Computed values

KLiHfTe3 in Cmcm, no. 63; DFT-r2SCAN; net magnetic moment μ 0.00 μ_B/atom
TiNbAu in P4/nmm, no. 129; DFT-r2SCAN; theoretical density 10.85 g/cm^3; E_hull (compound itself excluded from the hull) 8 meV atom⁻¹; cohesive energy (E_coh) 5.16 eV atom⁻¹; density of states at the Fermi level 0.87 per eV per atom
beta-silver orthovanadate; DFT-r2SCAN; net magnetic moment μ 0.00 μ_B/atom
alpha-NaVO2; r2SCAN+U; formation energy from the elements -2.35 eV atom⁻¹